Simulation summary

We ran TASK on an N dangling bond (backed by two Si) with Se in place of the N near the interface of SiO2 on Si3N4 (4.4 Å into the amorphous Si3N4 from interface 1) (remark: one site in one model; the glass itself may hold the carrier; the same calculation in HSE06 missed its lab check) and found that its (+1/0) charge transition level above the VBM of amorphous Si3N4 is 0.27 eV. We ran HSE06 on N vacancy in the vicinity of the a-Si3N4/a-Al2O3 interface (5.2 Å into the amorphous Si3N4 from interface 2, at a site bonded to 3 Si) (remark: one site in one model; one charge is only metastable; the defect moves or rebonds away from this site; its rebonding leaves an atom further out short of a bond; not converged with the cell's size; this method missed its lab check) and found that its (+3/+2) charge transition level above the VBM of amorphous Si3N4 is 5.07 eV, its energy from the +3/+2 transition level up to the amorphous Si3N4 CBM is -0.62 eV, its (+3/+2) charge transition level above the VBM of amorphous Al2O3 is 7.19 eV and its energy from the +3/+2 transition level up to the amorphous Al2O3 CBM is -1.75 eV.